h-BN (#194), complex formed by O at the N position and C at the B position, at the measured lattice, charge 0, atom: B with 1 O at 1.39 Å and 2 N at 1.44 to 1.46 Å, 1.4 Å from the defect by r2SCAN ΔSCF (remark: such values missed their lab check, which had only other elements) -> B 1s core-level binding energy shift from the defect-free crystal 0.88 eV, B 1s initial-state CLS vs. defect-free bulk 0.74 eV, screening contribution to the B 1s binding-energy shift with respect to the pristine crystal 0.14 eV
OH/H-terminated Ge(100)-(2×1) (one of each per dimer, all OH on the same side of the dimer row), B atom (in BCl2; bonded to 2 Cl, and to O of the surface) of reacted BCl3 (split into BCl2HO (with OH from the slab, with no bond to the surface) and Cl (on Ge)), surface coverage 0.78 nm⁻² by HSE06 ΔSCF on r2SCAN+rVV10 geometries (remark: not checked against measurements; other products may be lower; less sure, as electrons probably drifted into a level that the hole pulls down) -> boron 1s core-electron binding energy shift (ΔCEBE) from B bonded to 3 Cl in gaseous BCl3 -2.53 eV
cubic BAs (F-43m), Si on As's site next to a vacancy of B, charge -2, atom: B with 1 Si at 2.02 Å and 3 As at 2.07 to 2.10 Å, 2.0 Å from the defect by HSE06 ΔSCF on r2SCAN geometries (remark: such values missed their lab check, which had only other elements; one k-point can split like atoms by about 0.3 eV) -> B 1s core-level binding energy shift from the defect-free crystal -1.19 eV
hydroxylated (0001) slab of wurtzite ZnO (bridging OH: 5.6 nm⁻²), B atom (bonded to 3 F, and to O of the surface) of intact adsorbed BF3, surface coverage 0.92 nm⁻² by r2SCAN ΔSCF on r2SCAN+rVV10 geometries (remark: not checked against measurements; the slab has an unscreened polarization field; a bond of the surface opens) -> boron 1s core-electron binding energy shift (ΔCEBE) from B bonded to 3 F in gaseous BF3 -5.68 eV, B 1s binding-energy shift excluding final-state relaxation, relative to B coordinated to 3 F in gaseous BF3 -3.19 eV, core-hole screening part of the B 1s CLS relative to B coordinated to 3 F in an isolated BF3 molecule -2.49 eV
adsorbate-free W (110) facet, B atom (bonded to 3 F, and to 3 W of the surface) of intact adsorbed BF3, surface coverage 0.88 nm⁻² by PBEsol ΔSCF on r2SCAN+rVV10 geometries (remark: not checked against measurements) -> shift in B 1s core ionisation energy (binding energy plus adsorbate-free surface work function) relative to boron attached to 3 F in BF3 gas -4.91 eV
bare Cu(111), B atom (in BH2; bonded to 2 H, and to 3 Cu of the surface) of the adsorbed product of the step BH3 → BH2* + H*, coverage 1.14 per nm² by RPBE ΔSCF on r2SCAN+rVV10 geometries (remark: not checked against measurements; the product may have lower forms) -> shift in B 1s core ionisation energy (binding energy plus adsorbate-free surface work function) relative to boron attached to 3 H in BH3 gas -5.28 eV
HfSiO4 (#141), complex formed by antisite Si on the Hf sublattice and B at the Si position, charge -1, atom: B with 4 O at 1.45 to 1.57 Å, part of the defect by PBEsol ΔSCF on r2SCAN geometries (remark: such values missed their lab check, which had only other elements) -> ΔEB(B 1s) relative to B_Si (q = -1) 0.34 eV
zinc-blende GaAs (#216), complex formed by Te at the As position and B at the Ga position, charge +1, atom: B with 3 As at 2.15 Å and 1 Te at 2.39 Å, part of the defect by PBEsol ΔSCF on r2SCAN geometries (remark: such values missed their lab check, which had only other elements; one k-point can split like atoms by about 0.3 eV) -> ΔEB(B 1s) relative to B_Ga (q = 0) 0.42 eV